OsCdNa₂N₄ in I-42m | r2SCAN meta-GGA | G: 26 GPa | E: 69 GPa
La₃Sb₅O₁₂ in I-43m | r2SCAN meta-GGA | G: 38 GPa | E: 94 GPa
AlAsO₄ in P2₁/c | r²SCAN+rVV10 | G: 161 GPa | E: 395 GPa
Sn₂MgCa₂Li₂Te₆ in R3m | r²SCAN+rVV10 | G: 17 GPa | E: 44 GPa
CuV3O8 in P-1 | r²SCAN+rVV10 | G: 41 GPa | E: 100 GPa
CaSrRbNF₂ in P3m1 | r2SCAN meta-GGA | G: 28 GPa | E: 72 GPa
CaV2O6·4H2O in P-1 | r2SCAN meta-GGA | G: 18 GPa | E: 47 GPa
AlZnCu in F-43m | r2SCAN meta-GGA | G: 30.9 GPa | E: 84 GPa
Al₆KCsO₄N₄ in P-42₁m | r²SCAN+rVV10 | G: 43 GPa | E: 102 GPa
Hf₃Pb₂O₈ in C2/m | r2SCAN meta-GGA | G: 35 GPa | E: 90 GPa
GeAs₂Te₅ in Pnma | r²SCAN+rVV10 | G: 6 GPa | E: 15 GPa
Al₂CuAgS₄ in I-4 | r2SCAN meta-GGA | G: 28 GPa | E: 76 GPa
OsCl3 in P63/mcm | r²SCAN+rVV10 | G: 11 GPa | E: 29 GPa
Cd₄Ag₂Cs in I4/mcm | r²SCAN+rVV10 | G: 14 GPa | E: 39 GPa
Zr₃CsSe₆ in C2/m | r2SCAN meta-GGA | G: 14 GPa | E: 35 GPa
PbInPdCa in Cmc2₁ | r2SCAN meta-GGA | G: 26 GPa | E: 69 GPa
triclinic VFeO₄ in P-1 | r²SCAN+U | G: 43 GPa | E: 113 GPa
Zr₁₀ON₁₀ in P3 | r2SCAN meta-GGA | G: 134 GPa | E: 336 GPa
chi-Re₂₄W₅ | r2SCAN meta-GGA | G: 105 GPa | E: 287 GPa
Ga₆Co₅Mn in Immm | r2SCAN meta-GGA | G: 69 GPa | E: 182 GPa
CuLi₂PSe₄ in I-4 | r2SCAN meta-GGA | G: 17 GPa | E: 43 GPa
MgZn2Al2Te6 in C2 | r²SCAN+rVV10 | G: 19 GPa | E: 49 GPa
Hf₂MgB₃ in P-3m1 | r2SCAN meta-GGA | G: 94 GPa | E: 231 GPa
PtPd₂Ge₃ in Pnma | r2SCAN meta-GGA | G: 58 GPa | E: 154 GPa
AlNdLa₂Br₃ in P4/mmm | r²SCAN+rVV10 | G: 27 GPa | E: 68 GPa
IrSc₇Bi₅La₃O₂₄ in P1 | r2SCAN meta-GGA | G: 73 GPa | E: 190 GPa
W₉Ta₂As in P4/nmm | DFT (PBEsol) | G: 136 GPa | E: 347 GPa
Rb2PaTaO6 in Imma | r2SCAN meta-GGA | G: 62 GPa | E: 156 GPa
NaCu3Hf2O6 in C2/m | r2SCAN meta-GGA | G: 40 GPa | E: 107 GPa
InZr2N2 in P4/nmm | r2SCAN meta-GGA | G: 52 GPa | E: 137 GPa
Zr5PdSn3 in P63/mcm | r2SCAN meta-GGA | G: 60 GPa | E: 154 GPa
Rh6InAl4Sn in Amm2 | r2SCAN meta-GGA | G: 83 GPa | E: 217 GPa